Computed values

- KVO3·H2O [Pna21]: r2SCAN depth of the self-trapped electron's level 1.46 eV, electron self-trapping energy 0.63 eV, depth of the level of an electron self-trapped on V 1.46 eV
- Sr3LaAsTe2Se [R3m]: r2SCAN+rVV10 shear modulus 29 GPa, Young's modulus 71 GPa
- YCl3 [P63/mmc]: HSE06 calculated least direct gap 4.71 eV, calculated band gap with spin-orbit coupling 4.71 eV
- beta-KrF2 [P42/mnm]: r2SCAN+rVV10 density 3.51 g/cm³, energy above competing phases 19 meV/atom, cohesive energy 0.73 eV/atom [measured: KrF2 (solid): density = 3.3 g/cm³]
- K2Co3Ga13 [Pmma]: r2SCAN+rVV10 volume 18 Å³ per atom
- Mo2Zn3Ge [P4132]: r2SCAN shear modulus 83 GPa, Young's modulus 216 GPa
- NaBiS2 [Fd-3m]: r2SCAN volume 24 Å³ per atom
- Hf3N4 [Pnma], (001) surface: r2SCAN ionization potential 5.6 eV